Computed values

- alpha-Al2O3 (space group R-3c), Er_Al center: DD-RSH-CAM (remark: a further charge may be stable) highest stable charge 1 e
- amorphous AlOF, ligand transfer F* + SiCl(CH3)3 → Cl* + SiF(CH3)3, which hands Cl to a top Al atom (originally bonded to 4 F and 2 O), 1.39 nm² cell: ωB97M-V//r²SCAN+rVV10 (remark: r2SCAN+rVV10 missed its lab check on barriers; a more strongly bound state lies off this path; one site of one small amorphous model; the starting site has a lower form) overall barrier (largest rise from any state to a later one, desorption included) 1.29 eV
- Ni/Os(0001) (single adatom): r²SCAN+rVV10 distance to the nearest Os atom (at its lowest site) 2.38 Å, height above the clean surface's outermost atom (at its lowest site) 1.72 Å, Bader charge (at its lowest site) 0.07 e, magnitude of its Hirshfeld spin moment (at its lowest site) 0.00 μB, energy in the hcp hollow less that in the fcc hollow -0.265 eV
- amorphous phase of In-Ga-Zn-O with 10:1:1 cation stoichiometry, O atom (bonded to 4 In; 3.27 Å from the defect) at an O vacancy (charge +2; the missing O was bonded to 4 In; nearest metals In at 2.1 Å, In at 2.2 Å, In at 2.5 Å, In at 2.7 Å and In at 3.0 Å): r²SCAN (remark: not checked against measurements; a learned potential made the glass; includes a lasting rearrangement of the glass; without the cell's charged background, about 0.2 eV higher per unit of positive charge; with the core hole its sign may differ) initial-state O 1s binding-energy shift (relative to its element's mean in the defect-free film) 0.20 eV, initial-state O 1s binding-energy shift (relative to the same atom without the defect) 0.16 eV
- diffusion of the pair of substitutional Cl and a vacancy on Al sites along the Σ3 (111)[1-10] symmetric tilt grain boundary in CsCl-type IrAl: r²SCAN (remark: not checked against measurements) migration barrier (along [1-10]) 1.59 eV, migration barrier (along [11-2]) 1.59 eV, migration barrier in the easiest direction minus the bulk's -0.88 eV, migration barrier in the easiest direction minus the bulk's, plus the segregation energy -1.02 eV
- In-Zn-O in the amorphous phase (In:Zn at. ratio 1:3), O atom (bonded to 3 In and 1 Zn; 3.01 Å from the defect) at an O vacancy (charge +2; the missing O was bonded to 2 In and 2 Zn; nearest metals Zn at 2.3 Å, Zn at 2.4 Å, In at 2.5 Å, In at 2.6 Å and Zn at 2.9 Å): LAK on r²SCAN geometries (remark: such values missed their lab check; a learned potential made the glass) quadrupole coupling C_Q of ¹⁷O 2.35 MHz
- monoclinic (P21/c) Hf0.5Zr0.5O2, clamped to the polar phase's (101) plane at -1% biaxial strain, in its own lowest orientation, one quasi-random Hf16Zr16O64 cell: PBEsol (remark: not checked against measurements; the monoclinic phase is strongly distorted) energy relative to the polar Pca21 film 48.7 meV per formula unit
- bare Pt(111) surface, ordered monolayer of the carboxylic acid C12H24O2 (R-COOH → RCOO* + ½ H2, R = undecyl), packing density 4.28 molecules/nm², 2 per supercell: r²SCAN+rVV10 on rev-vdW-DF2 geometries (remark: not checked against measurements) reaction energy per molecule (from the uncoated surface and the gas, negative if favourable) -1.24 eV, work function of the uncoated surface 5.84 eV
- amorphous phase of In-Ga-Zn-O with 1:3:6 cation stoichiometry, O atom (bonded to 1 Ga and 3 Zn; 2.64 Å from the defect) at an O vacancy holding two H (charge +2; as one H on metal and a hydroxyl; the missing O was bonded to 1 Ga and 3 Zn; nearest metals Ga at 1.6 Å, Zn at 2.1 Å, Zn at 2.1 Å, Zn at 2.6 Å and In at 3.4 Å): r²SCAN (remark: not checked against measurements; a learned potential made the glass; without the cell's charged background, about 0.2 eV higher per unit of positive charge; with the core hole its sign may differ) initial-state O 1s binding-energy shift (relative to its element's mean in the defect-free film) 0.77 eV, initial-state O 1s binding-energy shift (relative to the same atom without the defect) 0.47 eV
- a-Si2N2O (1.7 NH2 nm⁻², 3.4 OH nm⁻², 3.4 NH nm⁻²), etch step (*NH)(*O)SiF2 + HF(g) + H2O(g) → (*NH)SiF3 + *OH + H2O(g) (HF breaking the Si-O back bond, with H2O as the proton's relay; once the site has reacted with 1 HF), at the Si coordinated before reaction to two F (1.58, 1.60 Å), one O (1.62 Å) and one N (1.68 Å), the 1.62 Å bond breaking, 1.18 nm² cell: rev-vdW-DF2//r²SCAN+rVV10 (remark: not checked against measurements; a better way to the gas may need less; its edge-sharing tetrahedra may be unusually reactive; one patch of a glass that a learned potential made; one site of one small amorphous model; the surface is metastable, as it has a lower form) desorption energy of the gaseous product 0.46 eV
- gaseous MgCl(NiPr2), name: chloro(diisopropylamido)magnesium: ωB97M-V without VV10//ωB97X-D3(BJ) dipole moment 2.95 D
- the aqueous cleavage of the Sn-O bond of Sn(OH)3-OGa(OH)2(H2O) (a cluster model of an oxide of In, Ga, Zn or Sn, such as IGZO or ITO) by HF2⁻, 3 further explicit waters, etchant at 1 mol/L, a path on which the metal first binds the new group: ωB97M-V/SMD//B3LYP-D4 (remark: this method missed its lab check; the change with temperature is unreliable; the metal has fewer neighbors than in many solids, so may react far more easily than its film; the metal may hold too few waters; ωB97M-V's barriers on metals are below measured ones; forms with a further bridge, which can be much lower, were left out) Gibbs energy barrier at 80 °C (largest rise from the reactants or any minimum reached first) 38.9 kJ/mol, log10 of the Eyring rate per bond in s⁻¹ (80 °C, 1 mol/L of etchant) 7.1
- B4 ZnO, S_O–Li_Zn pair, charge 0, spin 1/2, about Cs symmetry, nucleus: O with 1 Li at 1.88 Å and 3 Zn at 1.94 to 1.95 Å, 3.17 Å from the atom with the most spin: DD-PBE0 on HSE06 geometries (remark: this charge is never the stable one) isotropic ¹⁷O hyperfine coupling a -11.9 MHz, axial ¹⁷O hyperfine coupling b (A∥ = a + 2b) -10.9 MHz, quadrupole coupling eQVzz/h of ¹⁷O 2.71 MHz, net spin on the atom (in its Voronoi cell) 0.064 electrons
- amorphous SiO2 with 4.1 F per nm², O atom (bonded to O and Si of the surface) of adsorbed atomic O, coverage 0.69 per nm²: r²SCAN+rVV10 (remark: one small patch, and a learned potential made the glass; the surface is metastable, as it has a lower form; a bond of the surface opens) bond length O-O (to the surface) 1.46 Å, bond length O-Si (to the surface) 1.66 Å, height above the adsorbate-free surface's top heavy atom -1.9 Å
- elementary step RuO4* → RuO3* + O* on RuSi(110) (CsCl structure, Ru/Si termination) precovered with 14.4 Si nm⁻², surface cell area 0.97 nm²: optB88-vdW//rev-vdW-DF2 (remark: the same calculation in rev-vdW-DF2 missed its lab check on clean surfaces' barriers; the surface itself rearranges; the barrier may be far too high, as the top wasn't joined to the reactant; no saddle, as the path falls straight to the products; further bonds break past the saddle) energy of the proposed path's top relative to the gas-phase reactant -7.57 eV
- reaction of CH3C(O)OOH with SiF3(AsH2) in water to give CH3COOH and SiF3(OAsH2), un-ionized molecules at 1 M in pure water, without explicit solvation: LC-ωPBE-D3(BJ)/SMD//B3LYP-D4 (remark: checked against only a few measurements) Gibbs energy of reaction at 25 °C -387.8 kJ/mol